| compound | symmetry | case | theory | activation energy for Cu diffusion in the perfect crystal from MD with a DFT-corrected potential [eV] |
|---|---|---|---|---|
| K2Cu10S7 | C2, monoclinic | element: Cu, temperature: 600, vacancies: 0 | PET-MAD corrected by r2SCAN, by classical dynamics | 0.27 |